Calculated properties

r²SCAN+rVV10 predicts that two C-for-S substitutions on adjacent sites of one S plane in free-standing 2H-phase monolayer WS₂ (remark: a lower bound, as the guest's own compounds aren't counted; not checked against measurements) has a formation energy when neutral (W-rich, with C from graphite) of 5.02 eV and a formation energy when neutral (S-rich, with C from graphite) of 7.57 eV. rev-vdW-DF2 predicts that Pb on Mo's site in free-standing monolayer 2H-MoS2 (remark: the same atoms are lower as another defect; a lower bound, as the guest's own compounds aren't counted; not checked against measurements) has a formation energy when neutral (Mo-rich, with Pb from fcc Pb) of 6.78 eV and a formation energy when neutral (S-rich, with Pb from fcc Pb) of 4.11 eV.